{"formula": "As1 Cs2 In1 Te1", "sg": "Ima2", "xc": "r²SCAN+rVV10", "ΔHf [eV atom⁻¹]": -0.84}
{"formula": "S1 Tl2", "sg": "P-3m1", "case": "(01-13)-oriented surface", "xc": "r²SCAN+rVV10", "surface energy per unit area [J/m²]": 0.24}
{"formula": "Bi4 O9 Sr3", "sg": "Cc", "xc": "HSE06 hybrid DFT", "calculated VBM–CBM gap [eV]": 3.63}
{"formula": "MgTa2O4", "sg": "Pnnm", "xc": "HSE06 hybrid DFT", "ΔHf [eV atom⁻¹]": -2.59}
{"formula": "Sc2MgB6", "sg": "Cmmm", "xc": "r2SCAN meta-GGA", "lowest principal value of ρe-ph at 300 K from r2SCAN with any correction for spin-orbit interaction [μΩ·cm]": 6.79}
{"formula": "Cu3 Ge1 Li5 O12 Ti3", "sg": "P-1", "xc": "r²SCAN+U", "calculated VBM–CBM gap [eV]": 2.17}
{"formula": "Cd1 Mg3 Te4", "sg": "P-4m2", "xc": "r²SCAN+rVV10", "maximum electromechanical coupling coefficient k_t² [%]": 0.5, "maximum longitudinal piezoelectric strain coefficient [pC/N]": 4.2, "e33,max [C/m2]": 0.16, "largest thin-film transverse piezoelectric coefficient e31,f [C/m2]": 0.15, "g33,max [mV m/N]": 58.9, "maximum piezoelectric energy-harvesting FOM (e31,f)²/(ε_0ε_r) [GPa]": 0.3}
{"formula": "Hf1 Li1 Rh1 Sn1", "sg": "F-43m", "xc": "r²SCAN+rVV10", "mass per unit volume [g/cm³]": 10.38, "decomposition energy (negative if stable) [meV/atom]": -79, "E_coh [eV atom⁻¹]": 5.18}